Calculated properties

According to DFT (PBEsol), rhombohedral F₆InSb (R3̄, no. 148) has an atomic volume of 17.9 Å³ per atom. According to MACE-MPA-0 (machine-learned potential), orthorhombic AlGe₂O₆Ta (Pmm2, no. 25) has an atomic volume of 12.3 Å³ per atom. At the r²SCAN+D3(BJ) level, triclinic CH₂N₄ (P1, no. 1) (at 4 GPa) shows an atomic volume of 8.6 Å³ per atom. According to r2SCAN meta-GGA, rhombohedral Al₂PSb (R3m, no. 160) (-3% biaxial strain in the (10-10) plane) has an atomic volume of 23.8 Å³ per atom.